Computed values

[r2SCAN] tetragonal AlCd2NaO4 (I-42m, no. 121): theoretical band gap = 1.76 eV
[r2SCAN] tetragonal In2Pd9Zr (P4/mmm, no. 123): theoretical band gap = 0.00 eV
[r²SCAN+rVV10] tetragonal Sb2O2BrCl (P4mm, no. 99): theoretical band gap = 1.92 eV
[r²SCAN+rVV10] orthorhombic TlCsBr4 (P2_12_12_1, no. 19): theoretical band gap = 2.13 eV
[HSE06] rhombohedral Sn2AuAs (R-3m, no. 166): theoretical band gap = 0.00 eV
[HSE06] Ca2NiRuSi2 (P-4m2): theoretical band gap = 0.00 eV
[HSE06] orthorhombic SnCoCuS4 (Imma, no. 74): theoretical band gap = 1.39 eV
[HSE06] Y(HCO2)3 (R3m): theoretical band gap = 5.87 eV